DFT results

## Cl-terminated Si(100)-(2×1) (one Cl per dimer atom), etch step (*Si)2(*SiCl)SiCl + NH3(g) → (*Si)2(*SiCl)Si(NH2) + HCl(g) (NH3 replacing Cl), 1.18 nm² cell
r2SCAN+rVV10 results
remark: this method missed its lab check on barriers; a higher saddle may lie on the way; the saddle covers only a later part of the step; the saddle covers only part of the step
reverse barrier (from the adsorbed products): 0.19 eV